First-principles data

tetragonal WSi₂, neutral vacancy on the Si sublattice, 27-atom supercell, W-rich conditions by PET-OMat-S (machine-learned potential) => defect formation energy 1.74 eV
Ge₃Si₃N₈ (Pm, no. 6), neutral vacancy on the Si sublattice (site 1 of 3), pure-element reservoirs, 28-atom supercell by rev-vdW-DF2 (remark: doubtful: it includes the strain energy of another functional's geometry) => defect formation energy 11.49 eV
Ta₂O₅ (Pbam, no. 55), neutral vacancy on the O sublattice (site 1 of 3), 28-atom supercell, O-rich conditions by GGA-PBE => defect formation energy 5.93 eV
GeSiO₄ (P2₁, no. 4), neutral vacancy on the O sublattice (site 4 of 4), pure-element reservoirs, 24-atom supercell by LAK (remark: doubtful: it includes the strain energy of another functional's geometry) => defect formation energy 4.15 eV
SiC (P6₃mc, no. 186), neutral Si on the C site (site 1 of 2), in-plane strain: +3.6% biaxial, plane: (0001), cell size: 32 atoms, μ_Si at the Si-rich limit by GGA-PBE => defect formation energy 3.02 eV
NiPS₃ (C2/m, no. 12), neutral S on the Ni site, pure-element reservoirs, 30-atom supercell by rVV10 => defect formation energy 2.67 eV
TaW2N3 (P-6m2), neutral N interstitial, 24-atom cell, from the pure elements by GGA-PBEsol (remark: doubtful: it includes the strain energy of another functional's geometry) => defect formation energy 2.81 eV
BiSb₃Se₂Te₄ (Cm, no. 8), neutral Bi on the Sb site (site 2 of 3), pure-element reservoirs, 30-atom supercell by PBE+D3 (remark: doubtful: it includes the strain energy of another functional's geometry) => defect formation energy -0.23 eV
TiHfC₂ (R3̄m, no. 166), neutral O interstitial, pure-element reservoirs, 28-atom supercell by SevenNet-l3i5 (machine-learned potential) => defect formation energy 1.21 eV
In₂Au (P4/nmm, no. 129), neutral vacancy on the In sublattice (next to 5 Au and 8 In), 24-atom supercell, In-rich conditions by r²SCAN+rVV10 (remark: doubtful: it includes the strain energy of another functional's geometry) => defect formation energy 0.87 eV
Fe₂MoB₄ (Immm, no. 71), neutral vacancy on the B sublattice (5-fold site), pure-element reservoirs, 35-atom supercell by PET-OMat-S (machine-learned potential) => defect formation energy 0.64 eV
ZrHf (P6̄m2, no. 187), neutral Hf on the Zr site, 36-atom supercell, Zr-rich conditions by PET-OMat-S (machine-learned potential) => defect formation energy -0.02 eV
Pt (I4/mmm, no. 139), neutral C interstitial, in-plane strain: -1% biaxial, plane: (001), cell size: 27 atoms, μi = μi(pure element) by GGA-PBE (remark: doubtful) => defect formation energy 2.08 eV
3R-CuScO₂, neutral Li interstitial, pure-element reservoirs, 28-atom supercell by GGA-PBE (remark: doubtful: it includes the strain energy of another functional's geometry) => defect formation energy 0.52 eV
TaTiBa₂O₆ (P4/mmm, no. 123), neutral H interstitial, pure-element reservoirs, 30-atom supercell by BLYP (remark: doubtful: it includes the strain energy of another functional's geometry) => defect formation energy 1.91 eV
Mg4GeSiO8 (P3m1), neutral O vacancy (site 2 of 4), 28-atom cell, from the pure elements by GGA-PBE (remark: doubtful: it includes the strain energy of another functional's geometry) => defect formation energy 6.00 eV